First-principles data

tantalum silicide TaSi (space group No. 187); HSE12s+SOC; calculated band-gap energy: 0.0 eV
Cu2CdSnS2Se2 (space group No. 42); HISS+SOC; calculated band-gap energy: 1.4 eV
Mg2Zn2SeTe3 (space group Cm), on the lattice of Mg2Zn2STe3; B3LYP; calculated band-gap energy: 2.7 eV
AlB2P2Sb (space group No. 156); HSE06; calculated band-gap energy: 1.0 eV
VNb4 (space group R-3m), on the lattice of VMo4; PBEsol; calculated band-gap energy: 0.0 eV
mercury fluoride HgF (space group No. 139); B1WC; calculated band-gap energy: 2.1 eV
Ni4InSb (space group C2/m); AM05; calculated band-gap energy: 0.0 eV
GaB4AsP3Sb (space group No. 1); DSH; calculated band-gap energy: 1.6 eV
beryllium osmium germanide BeOsGe (space group No. 107), on the lattice of BeOsSi; HSE06; calculated band-gap energy: 1.0 eV
SrCaAu2P2 (space group Imm2); r2SCAN+SOC; calculated band-gap energy: 0.0 eV
intermetallic CaNi2Al (space group No. 166), on the lattice of CaNi2Ga; rSCAN; calculated band-gap energy: 0.0 eV
Hg3In3As2PSe3 (space group Cm); HISS+SOC; calculated band-gap energy: 0.6 eV
AlGaNAs (space group No. 26); HISS; calculated band-gap energy: 1.1 eV
Lu2C3N6 (space group No. 167), -0.8% uniaxial strain along [1-100]; RS-DDH; calculated band-gap energy: 6.3 eV
intermetallic CaCdCu4 (space group No. 216); HISS+SOC; calculated band-gap energy: 0.0 eV
RuPtAl2 (space group P4/mmm); LAK; calculated band-gap energy: 0.0 eV
γ-TiCu, +3% biaxial strain in the (110) plane; HSE06; calculated band-gap energy: 0.0 eV
zirconium tungsten aluminum carbide ZrW2AlC2 (space group No. 194); HSE06; calculated band-gap energy: 0.0 eV
ScNaSSe (space group R3m); PBEsol; calculated band-gap energy: 1.5 eV
In3Al3PAs5 (space group No. 156); PBEsol; calculated band-gap energy: 0.6 eV
WTi3CN (space group No. 38); optB88-vdW; calculated band-gap energy: 0.0 eV
TiS2 (space group I41/amd); SOGGA; calculated band-gap energy: 0.0 eV [lab value: TiS2 (C6 (CdI2 type), P-3m1): optical gap 0.7 eV (298 K, near-stoichiometric, slightly Ti-rich)]
iridium palladium oxide IrPdO4 (space group No. 65); HSE06; calculated band-gap energy: 0.0 eV
intermetallic Ta2Nb7 (space group No. 12), +2% biaxial strain in the (100) plane, other dimensions held; HSE06; calculated band-gap energy: 0.0 eV